Computed values

HSE06 ΔSCF on r2SCAN+rVV10 geometries run on bare monoclinic HfO2(001), C atom (bonded to 2 O, and to O and Hf of the surface) of intact adsorbed CO2, coverage 0.95 per nm² (remark: its lab check passed, but had no case like this; the surface is metastable, as it has a lower form; less sure, as electrons probably drifted into a level that the hole pulls down) finished: core-level C 1s binding energy (from the vacuum level of the adsorbate-free surface, calibrated to one measured line) = 296.18 eV
PBEsol ΔSCF on r2SCAN+rVV10 geometries run on α-cristobalite SiO2(101) surface with 4.9 single silanol groups per nm², C atom (in C12H14O3Y; bonded to 3 H and C; one of 2 alike) of the adsorbed product of the step O-Y(MeCp)2* + O3 → O-Y(MeCp)(MeCpO3)* (earlier: Y(MeCp)3 binds at O-H and loses MeCp as MeCpH), areal coverage of 0.61 per square nanometer (remark: its lab check passed, but had no case like this; the product may have lower forms) finished: core-level C 1s binding energy (from the vacuum level of the adsorbate-free surface, calibrated to one measured line) = 290.06 eV